Calculations on an O atom (of a hydroxyl; neighbours In at 2.15 Å (which has 6 O), In at 2.27 Å (5 O); H at 0.967 Å; 0.97 Å from the defect) at interstitial H (charge -1; as a hydroxyl; nearest metals In at 2.5 Å, In at 2.7 Å, In at 2.7 Å, In at 2.7 Å and In at 2.8 Å) in amorphous In-Ga-O with In:Ga = 3:1 with LAK ΔSCF on r2SCAN geometries (remark: a learned potential made the glass; it may ionize in a larger cell; metals trap two of the electrons, and in HSE06 such forms are almost never as stable as charge +1; without the cell's charged background, about 0.2 eV higher per unit of positive charge) yield a core-level O 1s binding-energy shift (relative to its element's mean in the defect-free film) of 0.67 eV. With HSE06 on r2SCAN geometries, we obtain for an O atom (bonded to 1 In and 2 Ga; 3.46 Å from the defect) at an O vacancy (charge +2; the missing O was bonded to 3 In and 1 Zn; nearest metals In at 2.3 Å, In at 2.4 Å, In at 2.4 Å, Zn at 2.7 Å and Ga at 3.6 Å) in amorphous indium gallium zinc oxide with an atomic ratio of In:Ga:Zn = 4:1:1 (remark: such values missed their lab check; a learned potential made the glass; includes a lasting rearrangement of the glass) a quadrupole coupling C_Q of ¹⁷O of 5.37 MHz. With transition-state theory on optB88-vdW//r2SCAN+rVV10, we obtain for the reaction MoOCl4 → MoOCl3* + Cl* on bare Ta(110) (1.23 nm² cell, gas at 10 Pa) (remark: r2SCAN+rVV10 missed its lab check on sticking probabilities; a lower, reacted state exists; an upper limit; no saddle was found; other bonds change too) a log10 of the net rate per site in s⁻¹, ignoring competing reactions (150 °C) of 4.2, a log10 of the net rate per site in s⁻¹, ignoring competing reactions (250 °C) of 4.2, a log10 of the net rate per site in s⁻¹, ignoring competing reactions (350 °C) of 4.1 and a log10 of the net rate per site in s⁻¹, ignoring competing reactions (450 °C) of 4.1. Calculations on NH3 adsorbed on GaN(0001), with H on three in four of the top Ga atoms (not dissociated, surface concentration 0.95E14 cm-2) with r2SCAN+rVV10 (remark: the slab has an unscreened polarization field) yield a net Bader charge on the adsorbate of 0.13 e and a vacuum level shift on adsorption of -0.82 eV.